When one Ti atom on suspended single-layer 1H-MoSe2 with one O substituting for Se on the upper side (at its most stable site) is calculated with r2SCAN+rVV10, the shortest Ti-Se distance is 2.53 Å.